First-principles data

We ran MACE-MPA-0 (machine-learned potential) on the Mn-Cu-Hg compound MnCu<sub>4</sub>Hg<sub>5</sub> [#123] (under biaxial strain of +2.4% in the (001) plane) and found that its strain energy is 1.152 meV atom⁻¹ and its mean in-plane stress σ<sub>∥</sub> (positive = tensile) is 0.497 GPa. We ran r2SCAN on lead cadmium selenide (Pb<sub>3</sub>CdSe<sub>4</sub>) [#123] (under biaxial strain of -1% in the (100) plane) and found that its strain energy is 1.876 meV atom⁻¹ and its mean in-plane stress σ<sub>∥</sub> (positive = tensile) is -1.023 GPa. When C<sub>8</sub>O<sub>4</sub>Te<sub>2</sub> [#58] (ε<sub>biax</sub> = +3% in the (001) plane, all other strains zero) is calculated with r2SCAN+D3(BJ), the strain energy is 2.080 meV atom⁻¹ and the mean in-plane stress σ<sub>∥</sub> (positive = tensile) is 0.619 GPa. We ran PET-OMat-S+D3(BJ) (machine-learned potential) on KNaBeGeCl<sub>6</sub> [#146] (under biaxial strain of +1% in the (0001) plane) and found that its strain energy is 0.379 meV atom⁻¹ and its mean in-plane stress σ<sub>∥</sub> (positive = tensile) is 0.215 GPa.